Within r²SCAN, AcNiZn in P-6m2 is found to have a real dielectric function ε1(633 nm) of -11 and an imaginary part of the dielectric function at 633 nm of 21.

Within r2SCAN+rVV10, P15Sr in P-1 is found to have a compression modulus of 31 GPa.

ClFGe in P1 was studied in r2SCAN+rVV10, where its ΔE(VB1–VB2) equals 0.24 eV.

Within r2SCAN+SOC, Rb5AuCl4 in I4/mmm is found to have a spin splitting ΔEVB of 0.00 meV, a VB spin-splitting coefficient α of 0.00 eV Å, a conduction-band spin splitting Δc of 0.00 meV and a spin-splitting parameter α of the conduction band of 0.00 eV Å.

Cu4Ga4Sc3 in Immm was studied in r²SCAN, where its ρλ along the worst axis equals 15.7 ×10⁻¹⁶ Ω m².

Within r²SCAN, CaAl2Si6O16·5H2O in P2_1 is found to have a H–O nearest-neighbor distance of 0.97 Å, a Si–O nearest-neighbor distance of 1.59 Å, an Al–O nearest-neighbor distance of 1.74 Å and a Ca–O nearest-neighbor distance of 2.34 Å.

Within r²SCAN, Ba3Mg4Y in P4/mmm (remark: metallic, and in good metals electrons carry most of the heat) is found to have a K/G of 1.52, a compressional wave velocity of 3.46 km s⁻¹, a shear wave velocity of 2.05 km s⁻¹, a Debye velocity of 2.27 km s⁻¹, a Debye temperature of 202 K and a theoretical minimum κL of 0.37 W/m·K.

C15H7N3S2 in P2_1/m was studied in HSE, where its calculated lowest direct bandgap equals 2.45 eV and its calculated band gap including spin-orbit coupling equals 2.44 eV.

Within r2SCAN+rVV10, PtTe4V in C2/m is found to have a zz component of the V electric-field-gradient tensor in its principal axis system of -4.67 ×10²¹ V/m², a V-site field-gradient asymmetry parameter of 0.87, an unsigned quadrupole coupling constant (QCC) of V of 5.88 MHz and a highest pure quadrupole resonance frequency of vanadium of 1.16 MHz.

Within r2SCAN+rVV10, ClNRa2 in R-3m is found to have a number of 2p electrons per nitrogen atom in filled states of 4.8, an occupied N 2p band center relative to the valence band maximum of -0.59 eV, a number of 3p electrons per chlorine atom in filled states of 5.8 and an occupied Cl 3p band center relative to the valence band maximum of -4.81 eV.

Ir4Si10Tm5 in P4/mbm was studied in r²SCAN, where its ρλ along the worst axis equals 47.4 ×10⁻¹⁶ Ω m².

Within r2SCAN+U, BaCaCrF7 in P2/c is found to have an electron effective mass m* of 16.00 m_0.

Within r2SCAN+rVV10, MnNb4Te8 in P6_3/mmc is found to have a zz component of the Mn electric-field-gradient tensor in its principal axis system of -1.70 ×10²¹ V/m², a Mn-site field-gradient asymmetry parameter of 0.00, an unsigned quadrupole coupling constant (QCC) of Mn of 13.6 MHz and a highest pure quadrupole resonance frequency of manganese of 4.07 MHz.

Within r²SCAN, O9Si3SnSr in P-6c2 is found to have a zz component of the Si electric-field-gradient tensor in its principal axis system of 2.50 ×10²¹ V/m² and a Si-site field-gradient asymmetry parameter of 0.63.

Within r²SCAN, ScY2Zn6 in P6/mmm is found to have a DOS at EF of 0.56 per eV per atom.

GaPt2TiZn2 in Pmc2_1 was studied in r²SCAN, where its ρλ along the worst axis equals 76.4 ×10⁻¹⁶ Ω m².

SrLa2O4 in Cmcm was studied in r2SCAN+SOC, where its r2SCAN-calculated gap including spin-orbit effects equals 3.11 eV.

Nb4SnB2P in P-6m2 was studied in r²SCAN, where its modulus of elasticity in shear equals 113 GPa, its elastic modulus (E) equals 281 GPa, its Poisson ratio equals 0.24, its calculated density equals 7.36 g/cm³, its inverse volume compressibility equals 181 GPa and its universal anisotropic index equals 0.29.

Within r2SCAN+rVV10, GaRb3Se3 in C2/m is found to have a number of 4p electrons per rubidium atom in filled states of 6.0, an occupied Rb 4p band center relative to the valence band maximum of -10.48 eV, a number of 4s electrons per gallium atom in filled states of 1.0, an occupied Ga 4s band center relative to the valence band maximum of -6.39 eV, a number of 4p electrons per gallium atom in filled states of 1.8 and a number of 4p electrons per selenium atom in filled states of 5.0.

Na3Mn2USe6 in C2/m was studied in r²SCAN, where its hole effective density of states (Nv) at room temperature equals 4.1e+19 cm⁻³, its energy separation to the next valence band of the same spin equals 0.13 eV and its depth of the opposite-spin valence-band top below the VBM equals 1.04 eV.

ScIr5Al4 in P4/mmm was studied in r²SCAN, where its Ir–Al nearest-neighbor distance equals 2.55 Å and its Sc–Ir nearest-neighbor distance equals 2.83 Å.

MnTi5 in P4/mmm was studied in r²SCAN, where its max. atomic-sphere spin moment ms equals 0.79 Bohr magnetons.

K2Ag2MgCl6 in R-3m was studied in r2SCAN+rVV10 shifted to the HSE06 gap, where its energy at which direct absorption first reaches 1 per micrometre equals 4.17 eV, its calculated absorption onset relative to the band gap equals 0.06 eV, its energy at which direct absorption first reaches 10 per micrometre equals 5.27 eV, its linear absorption coefficient (direct transitions, 589 nm) equals 0.00 per μm and its ideal solar cell efficiency for a 0.5 μm thick absorber with direct absorption only equals 0.0 %.

AgY in Pnma was studied in r²SCAN, where its interband ε2 at 0.5 eV equals 75, its interband ε2 at 0.75 eV equals 54, its interband ε2 at 1 eV equals 35, its interband ε2 at 1.25 eV equals 27, its interband ε2 at 1.5 eV equals 19 and its interband ε2 at 2 eV equals 11.